Q: What does DFT (PBEsol) give for YVSe4 (space group I41/a)?
A: The formation energy from the elements is -0.91 eV atom⁻¹.

Q: What does DFT (PBEsol) give for Rb3NiO2 (space group P42/mnm) (no spin)?
A: The mean atomic volume is 23.5 A^3/atom.

Q: What does r²SCANh give for Ba3Al2O6 (space group No. 139)?
A: The calculated Eg^dir is 2.752 eV and the median energy of optical transitions is 11.02 eV.

Q: What does B1WC give for Cd4HgTe2Se3 (space group No. 8)?
A: The calculated Eg is 0.59 eV.

Task: estimate the DFT (PBEsol) result for CdRhTe (space group No. 216).
Answer: formation energy from the elements -0.19 eV atom⁻¹

Task: estimate the DFT (PBEsol) result for Pt2MnGa (space group No. 225).
Answer: mean atomic volume 14.4 A^3/atom

Q: What does DFT (r2SCAN) give for C14H18Br2At2N2 (space group No. 2) (uniaxial strain ε = +1.5% along [100])?
A: The lattice parameter along the a axis is 7.846 Å, the b lattice parameter is 8.394 Å, the length of lattice vector c is 8.725 Å, the crystallographic density Dx is 2.582 g cm⁻³, the mean distance to the closest neighbouring atom is 1.298 Å and the shortest N–neighbor distance in the first coordination shell is 1.351 Å.

Task: estimate the DD-r²SCANH result for InGaAl5Sb7 (space group R3m).
Answer: calculated Eg^dir 1.087 eV

Q: What does PET-OMat-S (machine-learned potential) give for Fe13Co2 (space group No. 12)?
A: The mean atomic volume is 11.5 A^3/atom.

Q: What does DFT (PBEsol) give for antiferrodistortive STO (-2% (001) biaxial strain)?
A: The strain energy is 10.41 meV/atom and the average in-plane normal stress (+ tensile, − compressive) is -6.937 GPa.

Task: estimate the hybrid DFT (HSE06) result for RbZnP (space group No. 187).
Answer: lattice parameter along the a axis 4.108 Å, length of lattice vector c 5.460 Å, crystallographic density Dx 3.784 g cm⁻³ and mean distance to the closest neighbouring atom 2.787 Å

Task: estimate the PET-OMat-S (machine-learned potential) result for NiCo3Al4 (space group No. 123).
Answer: Voigt–Reuss–Hill shear modulus 79.32 GPa, VRH Young's modulus 205.9 GPa, C11 234.3 GPa, C12 125.8 GPa, C13 151.4 GPa and C33 200.2 GPa

Q: What does rVV10 give for C4H6Se4 (space group P21/c)?
A: The mean atomic volume is 13.2 A^3/atom.

Q: What does MACE-MPA-0 (machine-learned potential) give for MgGdPd4In2 (space group No. 166) (remark: without LO-TO splitting)?
A: The highest Γ-point phonon frequency is 236 cm-1.

Q: What does DFT (PBEsol) give for PtPdSi2 (space group No. 225)?
A: The mean atomic volume is 13.9 A^3/atom.

Task: estimate the DFT (r2SCAN) result for Ca2Ag8BiSb (space group No. 115) (applied [100]–[001] shear of +4.5%).
Answer: N(E) within ~0.4 eV of EF 0.335 states/eV per atom, strain energy 3.777 meV/atom and shear stress σs 1.235 GPa